First-principles data

Calculations on ordered In0.75Al0.125Ga0.125N (Cm) with DFT-PBE yield a density ρ of 6.349 g/cm3, a mean nearest-neighbour distance of 2.050 Å, a length of lattice vector a of 11.25 Å, a lattice parameter b of 6.923 Å, a cell length c of 8.237 Å and a cell angle beta (conventional cell) of 132.9 °.
Calculations on Zn3CdS2Se2 (Pm) with DFT-PBE (remark: doubtful) yield an εs of 11.